Calculated properties

crystal & space group & case & method & result \\
\hline
Zn4SSe3 & P3m1 & at 6 GPa & r²SCAN & average volume per atom 20.4 Å³/atom \\
In$_4$PBiSb$_2$ & No. 160 & - & GGA-PBEsol & average volume per atom 33.0 Å³/atom \\
ordered Cd$_{0.2}$Zn$_{0.8}$Se$_{0.2}$Te$_{0.8}$ & No. 160 & - & PET-MAD-S 1.6 (machine-learned potential) & average volume per atom 28.6 Å³/atom \\
Hf3VC4 & Pm-3m & - & GGA-PBEsol & formation energy per atom -0.77 eV/atom \\